## cubic TaMoTc2 (Fm-3m)
DFT (r2SCAN) results
resistivity at 300 K of a square wire 8 nm wide in r2SCAN: 37.9 μΩ cm

## cubic Tl2SnCl6 (Fm-3m)
r²SCAN+rVV10 results
density: 5.11 g/cm³
energy above competing phases: -81 meV/atom
cohesive energy: 3.09 eV/atom